Simulation summary

When CoPd2GeSb7 (P1) is calculated with r2SCAN, the formation energy per atom is -0.07 eV atom⁻¹. We ran HSE06 on LiBeAs (P63mc) and found that its formation energy per atom is -0.56 eV atom⁻¹. When potassium dichloroiodate (No. 15) is calculated with PBEsol, the formation energy per atom is -1.20 eV atom⁻¹. We ran rev-vdW-DF2 on Sr3Zn11 (No. 71) (remark: doubtful: it includes the strain energy of another functional's geometry) and found that its formation energy per atom is -0.22 eV atom⁻¹. When CaAgAsO4 (No. 82) is calculated with PBEsol, the formation energy per atom is -1.61 eV atom⁻¹. When ScFeSi (No. 189) is calculated with OFR2 (remark: doubtful: it includes the strain energy of another functional's geometry), the formation energy per atom is -0.59 eV atom⁻¹. We ran SevenNet-l3i5 (machine-learned potential) on Ti2Te3Se3 (No. 6) (remark: doubtful: it includes the strain energy of another functional's geometry) and found that its formation energy per atom is -0.67 eV atom⁻¹. When Co3GaAl2 (No. 123) is calculated with r2SCAN (remark: doubtful: it includes the strain energy of another functional's geometry), the formation energy per atom is -0.42 eV atom⁻¹. When Sn4S5 (I4/m) is calculated with MS-B86bl (remark: doubtful: it includes the strain energy of another functional's geometry), the formation energy per atom is -0.25 eV atom⁻¹. We ran r2SCAN on Mg3Ir2PtIn3 (No. 189) and found that its formation energy per atom is -0.42 eV atom⁻¹. We ran r2SCAN on TaNb3Rh12 (No. 229) and found that its formation energy per atom is -0.59 eV atom⁻¹. When Ti6CrGa5 (No. 71) is calculated with SevenNet-0 (machine-learned potential), the formation energy per atom is -0.45 eV atom⁻¹. We ran r²SCAN+rVV10 on Co23B6 (Fm-3m) (remark: doubtful: it includes the strain energy of another functional's geometry) and found that its formation energy per atom is -0.11 eV atom⁻¹. We ran N12 on Cu2CdGeSeTe3 (Cm) (remark: doubtful: it includes the strain energy of another functional's geometry) and found that its formation energy per atom is -0.18 eV atom⁻¹. We ran r2SCAN on CrRh2 (No. 141) (remark: doubtful: it includes the strain energy of another functional's geometry) and found that its formation energy per atom is -0.08 eV atom⁻¹. When HfNb2Sb (No. 63) is calculated with HSE06 (remark: doubtful: it includes the strain energy of another functional's geometry), the formation energy per atom is -0.40 eV atom⁻¹.